First-principles data

We ran r2SCAN+rVV10 on rescaled PBEsol geometries on adsorbed atomic S on the (111) surface of Ni [Fm-3m] (unreconstructed, with the B step (close-packed, with a triangular microfacet), on the vicinal (332) surface with terraces 11.3 Å wide, one S per 7.3 Å of step, with S in the terrace's middle, in an hcp hollow, bonded to 3 Ni of the terrace) and found that its magnetic moment of S is 0.1 μB.